{"formula": "atomic N adsorbed on TiN(111), with a full layer of NH in the places of the next N", "case": "coverage of 1.08 nm⁻²", "xc": "vdW-DF2", "remark": "an idealized termination; a bond of the surface opens", "min. d(N–Ti), adsorbate N to surface Ti [Å]": 2.04}